Calculated properties

compound & case & method & remark & Zn 2p chemical shift in binding energy, referenced to the average of all Zn sites in the defect-free film [eV] \\
\hline
amorphous InGaZnO4 of low density (4.75 g/cm³) & Zn atom (neighbours O at 1.85, 1.88, 1.92 and 2.47 Å; nearest metal Ga at 2.94 Å; 3.18 Å from the defect) at interstitial H (charge +1; as a hydroxyl; nearest metals Ga at 2.4 Å, In at 2.7 Å, Zn at 2.9 Å, In at 2.9 Å and Zn at 3.2 Å) & LAK ΔSCF on r2SCAN geometries & not checked against measurements; a learned potential made the glass; without the cell's charged background, about 0.2 eV higher per unit of positive charge & 0.52 \\